Computed values

crystal; symmetry; theory; remark; result
WSi2(001) deposited on CuAlS2(101); -; r²SCAN+rVV10; this method failed a lab check: work of separation; separation work 1.47 J/m²
AlN(10-10) on top of CaTe(100); -; r²SCAN+rVV10 with HSE06 band edges; -; "valence band offset (AlN relative to CaTe) -1.66 eV; conduction band offset (AlN relative to CaTe) 1.96 eV"
V2GaC(0001) deposited on InGaZnO4(11-20); -; r²SCAN+rVV10; this method failed a lab check: work of separation; separation work 3.31 J/m²
calcite-type GaBO3(10-14); R-3c, No. 167; r2SCAN meta-GGA; -; ionization potential 7.77 eV
Cd2SeTe(001) contacted by Be; -; r²SCAN with HSE06 band edges; "this method failed a lab check: a barrier's change between two contacts on one III–V crystal; this method failed a lab check: a barrier's change between two nitrides or other such compounds on Si or Ge"; "n-type Schottky barrier -0.0462 eV; p-type Schottky barrier 1.14 eV"
I4/mcm Ta5Si3(110) on R-3c TeO3(01-12); -; r²SCAN+rVV10 with HSE06 band edges; this method failed a lab check: a barrier's change between two metals on one substrate; "n-type Schottky barrier -0.183 eV; p-type Schottky barrier 3.33 eV"
Sc3InN(100) deposited on TbTe(100); -; r²SCAN+rVV10; -; "separation work 1.81 J/m²; d_min (film–substrate) 2.57 angstrom; junction contact potential -0.00253 eV"
Ag(111) deposited on Ca2Si(100); -; r²SCAN+rVV10; this method failed a lab check: work of separation; separation work 1.58 J/m²